formula, symmetry, system, theory, remark, VBM depth below vacuum [eV]
KCl, -, "(001) film, about 12 Å thick", HSE06, -, 7.22
Bi2Sb2S3Te3, -, sheet, PW91, -, 5.59
HfSSe, P3m1, "free-standing 2D crystal, 1L", LDA, doubtful, 5.94
GaAgNBr, R3m, "(112̄0) surface, 10.0 Å thick layer", LDA, -, 6.46